Crystal; Case; Theory; Remark; Result
V_O–H complex near the a-SiO₂/a-InGaZnO₄ interface; a-InGaZnO₄ side of interface 1, d = 6.4 Å; HSE06; "one site in one model; a nearby site is lower; a lower state of another sort isn't counted; a lower structure may be missing; the passivant doesn't stay bonded at the defect; includes a wider rearrangement of the stack; an unsure charge correction; not checked against measurements"; "H binding energy with E_F at the valence band edge of a-InGaZnO₄ (free-atom reference, positive = bound) 6.33 eV; binding energy of H relative to a free H atom (positive if bound), Fermi level at midgap of amorphous InGaZnO₄ 5.01 eV; binding energy E_b referenced to an isolated H atom, positive for a bound state, for the Fermi level at the conduction band minimum of amorphous InGaZnO₄ 3.70 eV"
V_O–H complex near the a-Al₂O₃/a-In₃GaZn₂O₈ interface; a-In₃GaZn₂O₈ side of interface 1, d = 1.3 Å; r²SCAN; "one site in one model; a nearby site is lower; a lower state of another sort isn't counted; a lower structure may be missing; the passivant doesn't stay bonded at the defect; includes a wider rearrangement of the stack; not checked against measurements"; "H binding energy with E_F at the valence band edge of a-In₃GaZn₂O₈ (free-atom reference, positive = bound) 4.89 eV; binding energy of H relative to a free H atom (positive if bound), Fermi level at midgap of amorphous In₃GaZn₂O₈ 4.30 eV; binding energy E_b referenced to an isolated H atom, positive for a bound state, for the Fermi level at the conduction band minimum of amorphous In₃GaZn₂O₈ 3.71 eV"
O vacancy–H complex near the amorphous Al₂O₃/bixbyite In₂O₃(001) interface; a-Al₂O₃ side of interface 1, d = 0.1 Å; r²SCAN; "one site in one model; a nearby site is lower; a lower state of another sort isn't counted; a lower structure may be missing; the passivant doesn't stay bonded at the defect; not checked against measurements"; "H binding energy at fixed charge state q = +2 (free-atom reference, positive = bound) 2.67 eV; H binding energy E_b (vs. free atom, E_F at the bixbyite In₂O₃ VBM, positive = bound) 4.42 eV; E_bind(H) (isolated-atom reference, exothermic positive, E_F at midgap of bixbyite In₂O₃) 3.59 eV; binding energy with respect to free atomic hydrogen for a Fermi level at the conduction-band edge of bixbyite-type In₂O₃ (positive means favourable) 2.76 eV"
V_O–H complex near the a-HfO₂/a-InGaZn₄O₇ interface; a-InGaZn₄O₇ side of interface 2, d = 0.9 Å; HISS; "one site in one model; a nearby site is lower; a lower state of another sort isn't counted; a lower structure may be missing; the passivant doesn't stay bonded at the defect; includes a wider rearrangement of the stack; not checked against measurements"; "H binding energy at fixed charge state q = +2 (free-atom reference, positive = bound) 5.20 eV; binding energy of H relative to a free H atom (positive if bound), Fermi level at midgap of amorphous InGaZn₄O₇ 5.20 eV"
Si on Ga's site with added H near the interface of amorphous HfO2 on amorphous InGaZnO4; 2.8 Å into the amorphous InGaZnO4 from interface 1; r²SCAN; "one site in one model; includes a wider rearrangement of the stack; not checked against measurements"; "H binding energy with E_F at the valence band edge of a-InGaZnO₄ (free-atom reference, positive = bound) 4.52 eV; binding energy of H relative to a free H atom (positive if bound), Fermi level at midgap of amorphous InGaZnO₄ 3.77 eV; binding energy E_b referenced to an isolated H atom, positive for a bound state, for the Fermi level at the conduction band minimum of amorphous InGaZnO₄ 3.01 eV"
an O vacancy with added H near the interface of amorphous Al2O3 on amorphous InGaZnO4; 2.4 Å into the amorphous InGaZnO4 from interface 1; HISS; "one site in one model; a nearby site is lower; a lower state of another sort isn't counted; a lower structure may be missing; the passivant doesn't stay bonded at the defect; its depth differs with its charge; not checked against measurements"; H binding energy at fixed charge state q = +2 (free-atom reference, positive = bound) 1.40 eV
Al on In's site with added H near the interface of amorphous HfO2 on amorphous In3GaZn2O8; 1.5 Å into the amorphous In3GaZn2O8 from interface 1; r²SCAN; "one site in one model; not checked against measurements"; H binding energy at fixed charge state q = 0 (free-atom reference, positive = bound) 0.02 eV
silicon dangling bond (three carbon neighbors) with added hydrogen near the interface between SiO₂ and the (11-20) face of 4H-SiC; 4H-SiC side, 0.8 Å from interface no. 1; HSE06; "one site in one model; a lower structure may be missing; this method missed its lab check"; "H binding energy at fixed charge state q = +1 (free-atom reference, positive = bound) 2.23 eV; H binding energy at fixed charge state q = 0 (free-atom reference, positive = bound) 3.87 eV; energy required to remove the bound H as a free atom when the Fermi level lies at the 4H-SiC valence band maximum (VBM) 2.29 eV; H binding energy E_b (free-atom reference, positive if bound, E_F at 4H-SiC midgap) 3.86 eV; BE w.r.t. free H atom (positive = bound, E_F at 4H-SiC CB edge) 3.55 eV"
H-decorated Si dangling-bond defect (two Si-Si back bonds, one Si-O back bond) close to the Si(001)-HfO₂ interface; 0.6 Å deep in Si, interface 2, bottom Si(001)/HfO₂ interface; HSE06; "one site in one model; a lower structure may be missing; this method missed its lab check"; "H binding energy at fixed charge state q = 0 (free-atom reference, positive = bound) 3.57 eV; hydrogen binding energy referenced to the free atom for a Fermi level at the silicon valence band edge (positive when bound) 3.25 eV; hydrogen binding energy referenced to the free atom for a Fermi level in the middle of the silicon band gap (positive when bound) 3.57 eV; hydrogen binding energy referenced to the free atom for a Fermi level at the silicon conduction band edge (positive when bound) 3.45 eV"
N dangling bond (backed by three Al) with added H near the interface of Al2O3 on Al0.25Ga0.75N(0001); 1.3 Å deep in Al₀.₂₅Ga₀.₇₅N, interface 2, N-face (000-1) Al₀.₂₅Ga₀.₇₅N/Al₂O₃; HSE06; "one site in one model; a lower structure may be missing; not checked against measurements"; "H binding energy at fixed charge state q = 0 (free-atom reference, positive = bound) 4.82 eV; E_b vs. free H atom (E_F = E_V of Al₀.₂₅Ga₀.₇₅N, positive when bound) 4.16 eV; binding energy relative to an isolated H atom with the Fermi level at midgap of Al₀.₂₅Ga₀.₇₅N (positive = bound) 4.47 eV; hydrogen binding energy referenced to the isolated atom in the n-type limit (Fermi energy at the CBM of Al₀.₂₅Ga₀.₇₅N, positive if favorable) 2.61 eV"
Mg on Zn's site with added H near the interface of amorphous Al2O3 on amorphous InGaZn4O7; 2.4 Å into the amorphous InGaZn4O7 from interface 1; r²SCAN; "one site in one model; not checked against measurements"; "H binding energy with E_F at the valence band edge of a-InGaZn₄O₇ (free-atom reference, positive = bound) 4.35 eV; binding energy of H relative to a free H atom (positive if bound), Fermi level at midgap of amorphous InGaZn₄O₇ 3.69 eV; binding energy E_b referenced to an isolated H atom, positive for a bound state, for the Fermi level at the conduction band minimum of amorphous InGaZn₄O₇ 3.03 eV"
Si-site B complexed with H in the vicinity of the Si(001)–SiO₂ interface; d_int = 3.7 Å (in Si, from interface #1); HISS; "one site in one model; not checked against measurements"; "hydrogen binding energy referenced to the free atom for a Fermi level at the silicon valence band edge (positive when bound) 2.67 eV; hydrogen binding energy referenced to the free atom for a Fermi level in the middle of the silicon band gap (positive when bound) 1.96 eV; hydrogen binding energy referenced to the free atom for a Fermi level at the silicon conduction band edge (positive when bound) 1.26 eV"
Ge substituting for Ga, with H added, near the a-Al₂O₃/a-InGa₃Zn₂O₈ interface; a-InGa₃Zn₂O₈ side of interface 1, d = 2.1 Å; HSE06; "one site in one model; includes a wider rearrangement of the stack; not checked against measurements"; "H binding energy at fixed charge state q = +1 (free-atom reference, positive = bound) 1.73 eV; H binding energy with E_F at the valence band edge of a-InGa₃Zn₂O₈ (free-atom reference, positive = bound) 5.46 eV; binding energy of H relative to a free H atom (positive if bound), Fermi level at midgap of amorphous InGa₃Zn₂O₈ 4.03 eV; binding energy E_b referenced to an isolated H atom, positive for a bound state, for the Fermi level at the conduction band minimum of amorphous InGa₃Zn₂O₈ 2.60 eV"
Al substituting for Ga, with H added, near the a-HfO₂/a-InGa₃Zn₂O₈ interface; a-InGa₃Zn₂O₈ side of interface 1, d = 3.0 Å; HISS; "one site in one model; not checked against measurements"; "H binding energy with E_F at the valence band edge of a-InGa₃Zn₂O₈ (free-atom reference, positive = bound) 6.50 eV; binding energy of H relative to a free H atom (positive if bound), Fermi level at midgap of amorphous InGa₃Zn₂O₈ 4.59 eV; binding energy E_b referenced to an isolated H atom, positive for a bound state, for the Fermi level at the conduction band minimum of amorphous InGa₃Zn₂O₈ 2.69 eV"